DFT results

SiH<sub>2</sub>Cl<sub>2</sub> on CoSi(100) (Co/Si termination) precovered by 1,4-diisopropyl-1,4-diazabutadiene at 0.6 per nm², 1.56 nm² cell, iPr-dad: 1,4-diisopropyl-1,4-diazabutadiene; rev-vdW-DF2 (remark: an adsorbed state may be short-lived); minimum bond length from adsorbed-species silicon to surface cobalt: 2.20 Å; minimum bond length from adsorbed-species hydrogen to surface cobalt: 1.53 Å; minimum bond length from adsorbed-species chlorine to surface cobalt: 2.35 Å; d<sub>max</sub>(Cl-Si) within the adsorbate: 2.29 Å; d<sub>max</sub>(Si-H) within the adsorbate: 1.89 Å